Simulation summary

crystal, symmetry, system, theory, result
Li₃Al₂GaS₆, Cm, -, vdW-DF3-opt1, heat of formation -1.24 eV per atom
Ba₆IrPt₂, R-3, "Ca at the Ba position, 1 in 24", r2SCAN, cell parameter a 7.825 Å; lattice constant c 22.31 Å; average nearest-neighbor distance at the 3-coordinate dopant site 2.927 Å; relative variation of the volume per atom -1.368 %
Lu₂TiO₅ (001), Cmcm, 15.4 Å film, HSE06, electron affinity 1.03 eV
LaFeAl₄ (001), Pmma, 20.7 Å film, HSE06, electronic DOS in a window of about ±0.2 eV centered on the Fermi energy 0.414 states/eV per atom